First-principles data

| compound | case | method | mean length of its Mo-Mo bonds to the surface (before the kick) [Å] | length of its Mo-F bond to the surface (before the kick) [Å] | length of its F-Mo bond to the surface (before the kick) [Å] | Mo-F bond length within the group (before the kick) [Å] | total Bader charge of the group (before the kick) [e] | Bader charge of the kicked Mo (before the kick) [e] |
|---|---|---|---|---|---|---|---|---|
| (100) surface of molybdenum, initially bare, with 7.6 fluorine atoms added per square nanometer | recoil ejection of MoF from the surface, kick along the outward normal to the entire MoF group with the ligands it shares with neighbours, 9 Mo–Mo, 1 Mo–F and 1 F–Mo surface bonds, Mo 1.52 Å beneath the top atom, cell area 0.79 nm², 0 K | DFT-r2SCAN | 2.91 | 2.18 | 2.10 | 2.10 | -0.08 | 0.56 |